Q: What does r2SCAN molecular dynamics give for one impact of a neutral 5 eV Cl atom on Si(100)-(2×1), with one Br on each dimer atom (incident along the normal, on a line that passes 0.93 Å from Br 2.1 Å above the top and 0.70 Å from Si at the top, slab at 0 K, depths below the host's highest atom, negative above it) (remark: one trajectory, not a mean)?
A: The ΔPE at 1.3 fs is -0.29 eV, the ΔPE at 13 fs is -0.35 eV, the ΔPE at 24.7 fs is -0.35 eV, the ΔPE at 36.6 fs is 0.61 eV, the ΔPE at 47.3 fs is 2.68 eV and the ΔPE at 56.3 fs is 1.38 eV.